Simulation summary

Mg2Ag3Au3 (#71) was studied in DFT (r2SCAN), where its reflectance (450 nm) equals 64 %, its reflectance (550 nm) equals 84 %, its reflectance (633 nm) equals 87 % and its reflectance (650 nm) equals 87 %.

Y2AgSe (#63) was studied in DFT (r2SCAN), where its reflectance (450 nm) equals 28 %, its reflectance (550 nm) equals 43 %, its reflectance (633 nm) equals 58 % and its reflectance (650 nm) equals 59 %.

Y6Mg23Ru (Fm-3m) was studied in DFT (r2SCAN), where its reflectance (450 nm) equals 69 %, its reflectance (550 nm) equals 70 %, its reflectance (633 nm) equals 69 % and its reflectance (650 nm) equals 69 %.

Rh2Pt6Sn (#136) was studied in DFT (r2SCAN), where its reflectance (450 nm) equals 63 %, its reflectance (550 nm) equals 67 %, its reflectance (633 nm) equals 69 % and its reflectance (650 nm) equals 70 %.

Within DFT (r2SCAN), Hf4GePN2 (P-6m2) is found to have a reflectance (450 nm) of 50 %, a reflectance (550 nm) of 56 %, a reflectance (633 nm) of 56 % and a reflectance (650 nm) of 57 %.

Within DFT (r2SCAN), SrPtGa2 (#63) is found to have a reflectance (450 nm) of 64 %, a reflectance (550 nm) of 60 %, a reflectance (633 nm) of 56 % and a reflectance (650 nm) of 57 %.

Rh3IrCu (P-1) was studied in DFT (r2SCAN), where its reflectance (450 nm) equals 74 %, its reflectance (550 nm) equals 79 %, its reflectance (633 nm) equals 80 % and its reflectance (650 nm) equals 80 %.

ZrRhIrCu (Pmmm) was studied in DFT (r2SCAN), where its reflectance (450 nm) equals 61 %, its reflectance (550 nm) equals 59 %, its reflectance (633 nm) equals 58 % and its reflectance (650 nm) equals 58 %.

Y2CoPdGe4 (#38) was studied in DFT (r2SCAN), where its reflectance (450 nm) equals 47 %, its reflectance (550 nm) equals 45 %, its reflectance (633 nm) equals 45 % and its reflectance (650 nm) equals 46 %.

Within r2SCAN+rVV10, BiHfSe (P3m1) is found to have a reflectance (450 nm) of 39 %, a reflectance (550 nm) of 51 %, a reflectance (633 nm) of 53 % and a reflectance (650 nm) of 54 %.

V3C2 (#167) was studied in DFT (r2SCAN), where its reflectance (450 nm) equals 54 %, its reflectance (550 nm) equals 57 %, its reflectance (633 nm) equals 57 % and its reflectance (650 nm) equals 57 %.

Mg4Ir2Au (#139) was studied in DFT (r2SCAN), where its reflectance (450 nm) equals 51 %, its reflectance (550 nm) equals 51 %, its reflectance (633 nm) equals 54 % and its reflectance (650 nm) equals 54 %.

CsRu2As2 (#139) was studied in DFT (r2SCAN), where its reflectance (450 nm) equals 40 %, its reflectance (550 nm) equals 41 %, its reflectance (633 nm) equals 38 % and its reflectance (650 nm) equals 37 %.

ScTaPd6 (#123) was studied in DFT (r2SCAN), where its reflectance (450 nm) equals 61 %, its reflectance (550 nm) equals 64 %, its reflectance (633 nm) equals 60 % and its reflectance (650 nm) equals 59 %.

Ba2Pt2In (#15) was studied in DFT (r2SCAN), where its reflectance (450 nm) equals 40 %, its reflectance (550 nm) equals 53 %, its reflectance (633 nm) equals 55 % and its reflectance (650 nm) equals 55 %.

ScPt2B (#180) was studied in DFT (r2SCAN), where its reflectance (450 nm) equals 43 %, its reflectance (550 nm) equals 49 %, its reflectance (633 nm) equals 53 % and its reflectance (650 nm) equals 52 %.

SrMg3Rh (Pm-3m) was studied in DFT (r2SCAN), where its reflectance (450 nm) equals 49 %, its reflectance (550 nm) equals 46 %, its reflectance (633 nm) equals 41 % and its reflectance (650 nm) equals 40 %.

Within DFT (r2SCAN), Sc2ZrAg6 (#12) is found to have a reflectance (450 nm) of 48 %, a reflectance (550 nm) of 51 %, a reflectance (633 nm) of 53 % and a reflectance (650 nm) of 53 %.

Within DFT (r2SCAN), LuSn2 (#63) is found to have a reflectance (450 nm) of 54 %, a reflectance (550 nm) of 57 %, a reflectance (633 nm) of 59 % and a reflectance (650 nm) of 60 %.

Y3NiCu3 (C2/m) was studied in DFT (r2SCAN), where its reflectance (450 nm) equals 51 %, its reflectance (550 nm) equals 58 %, its reflectance (633 nm) equals 62 % and its reflectance (650 nm) equals 62 %.

GaTa4Se8 (#216) was studied in DFT (r2SCAN), where its reflectance (450 nm) equals 33 %, its reflectance (550 nm) equals 34 %, its reflectance (633 nm) equals 36 % and its reflectance (650 nm) equals 38 %.

Hf3Re2Zn (#123) was studied in DFT (r2SCAN), where its reflectance (450 nm) equals 51 %, its reflectance (550 nm) equals 44 %, its reflectance (633 nm) equals 38 % and its reflectance (650 nm) equals 38 %.

Within DFT (r2SCAN), Sc8Ge3SbTe4 (R-3m) is found to have a reflectance (450 nm) of 38 %, a reflectance (550 nm) of 39 %, a reflectance (633 nm) of 45 % and a reflectance (650 nm) of 46 %.

FeCo3Ga2 (#123) was studied in DFT (r2SCAN), where its reflectance (450 nm) equals 57 %, its reflectance (550 nm) equals 56 %, its reflectance (633 nm) equals 54 % and its reflectance (650 nm) equals 52 %.